Calculated properties

r2SCAN+rVV10 run on trigonal InPmPbBr6 in P-31c (remark: 4f levels left out) finished: energy above hull (E_hull) = 59 meV/atom, mass per unit volume = 4.67 g cm⁻³, E_form (SOC) = -1.396 eV/atom
r2SCAN+U run on tetragonal K2VO8P2 in P4bm finished: band gap pressure coefficient = 3.3 meV/GPa, calculated volume deformation potential of the band gap aV = -0.14 eV, calculated aV (lowest direct gap) = -0.14 eV, d ln μ/d ln V of the magnetic moment μ = 0.10, hydrostatic bulk modulus = 42.5 GPa
r2SCAN run on hexagonal Tb5Ge3B in P6_3/mcm finished: interband ε2 averaged over 800–2500 nm = 24
r2SCAN run on tetragonal TiZr8 in I4/mmm finished: calculated bandgap energy = 0.0 eV
r2SCAN+rVV10 run on orthorhombic Bi2SnIn2Ca in Pmc2_1 finished: reflectance at 450 nm = 67 %, reflectance at 550 nm = 67 %, reflectance at 633 nm = 67 %, reflectance at 650 nm = 67 %
r2SCAN run on tetragonal AlTaHf2 in P4/mmm finished: ρ × λ (worst axis) = 15.3 ×10⁻¹⁶ Ω m²
r2SCAN+rVV10 shifted to the HSE06 gap run on rhombohedral Ag3TeSe3Br in R3m finished: calculated absorption onset relative to the band gap = 0.32 eV, energy at which direct absorption first reaches 10 per micrometre = 2.29 eV, direct absorption coefficient at 589 nm = 2.6 per μm, ideal solar conversion efficiency of a 0.5 micron thick PV cell without phonon-assisted absorption = 18.7 %
r2SCAN+U run on tetragonal Fe4CuSr10O20 in I4/m finished: average volume per atom = 13 Å^3/atom
r2SCAN+rVV10 run on monoclinic BiSbS3 in C2/m finished: hole mass 5° off the bc-plane normal = 0.32 m₀, hole eff. mass (b direction) = 0.95 m₀, mh at 5° to [001] = 1.3 m₀
r2SCAN+rVV10 run on triclinic C10H9NO2Se in P-1 finished: calculated bandgap energy = 2.5 eV
r2SCAN run on Ca3HfPd4 in P4/mmm finished: spectral extent of optical hyperbolicity = 0.00 eV, interband ε2 averaged over 800–2500 nm = 45
r2SCAN run on LaHfRh2 in Cmcm finished: average Bader volume of La = 22.4 Å3, average Bader volume of Hf = 13.3 Å3, average Bader volume of Rh = 23.3 Å3
r2SCAN+rVV10 run on InSn4Te5 in Immm finished: bare plasma frequency ωpl = 2.79 eV, square root of the mean-square Fermi velocity = 6.11 ×10⁵ m/s, ρ0λ product = 42.8 ×10⁻¹⁶ Ω m², smallest principal plasma frequency = 2.66 eV, maximum plasma frequency = 2.91 eV, figure of merit ρλ along the optimal transport axis = 40.8 ×10⁻¹⁶ Ω m²
r2SCAN run on hexagonal Ga2S3 in P61 finished: K/μ = 1.41, longitudinal sound velocity vL = 4.53 km s⁻¹, shear wave velocity = 2.74 km s⁻¹, Debye sound velocity vD = 3.03 km s⁻¹, Debye temperature θD = 322 K, minimum phonon thermal conductivity = 0.71 W/(m·K)
r2SCAN run on LaRu2In2B in P4/mmm finished: DOS at the Fermi level = 0.31 per eV per atom
r2SCAN+U run on Ba2YFeO5 in Cmc21 finished: average electron effective mass = 23.00 m₀
r2SCAN+rVV10 shifted to the HSE06 gap run on monoclinic BeRbCsI4 in P2_1/m finished: energy at which direct absorption first reaches 1 per micrometre = 5.22 eV, calculated absorption onset relative to the band gap = 0.19 eV, energy at which direct absorption first reaches 10 per micrometre = 5.59 eV, direct absorption coefficient at 589 nm = 0.00 per μm, ideal solar conversion efficiency of a 0.5 micron thick PV cell without phonon-assisted absorption = 0.0 %
r2SCAN run on Pd3Pt7 in C2/m finished: d ln μ/d ln V of the magnetic moment μ = 9.03, hydrostatic bulk modulus = 242 GPa
r2SCAN+rVV10 run on CuInTeS in Cc finished: energy separation ΔE to the next valence band = 0.00 eV
r2SCAN run on hexagonal Ti3Zn2O8 in P6_3mc finished: effective mass of holes in the a–b plane = 5.3 m₀, c-axis hole effective mass = 3.8 m₀
r2SCAN run on rhombohedral ZrTh3Sr4N8 in R-3m finished: absolute value of the nuclear quadrupole coupling constant of zirconium = 13.5 MHz, highest NQR transition frequency for Zr = 4.05 MHz
r2SCAN run on orthorhombic Y4C2O in Imma finished: O-site Vzz = 1.15 ×10²¹ V/m², quadrupole asymmetry parameter for oxygen = 0.04, absolute value of the nuclear quadrupole coupling constant of oxygen = 0.710 MHz, highest NQR transition frequency for O = 0.213 MHz
r2SCAN run on orthorhombic Ti5Sb3 in Pnma finished: maximum sphere-projected spin moment = 0.48 Bohr magnetons, E(best non-AM order) − E(best AM order) = -2.1 meV per magnetic atom
r2SCAN run on tetragonal PdNiLaSb2 in P4/nmm finished: lanthanum 5d density of states at the Fermi energy per eV per lanthanum atom = 0.53, lanthanum 4f density of states at the Fermi energy per eV per lanthanum atom = 0.090, nickel 3d density of states at the Fermi energy per eV per nickel atom = 0.58, palladium 4d density of states at the Fermi energy per eV per palladium atom = 0.22, antimony 5s density of states at the Fermi energy per eV per antimony atom = 0.035, antimony 5p density of states at the Fermi energy per eV per antimony atom = 0.31